Calculated properties

formula  symmetry  case  theory  remark  result
Sn2S3Se  Cm, #8  free-standing 2D crystal, 2 layers thick  PBE+D3  doubtful  electron affinity (EA) 5.11 eV
PtAu  P-6m2  (11-20) surface, 12.5 Å film  DFT (PBEsol)  -  mean nearest-neighbour (NN) spacing 2.691 Å; separation of the film's two opposite outermost atomic planes 11.39 Å; shortest interatomic distance d_min 2.617 Å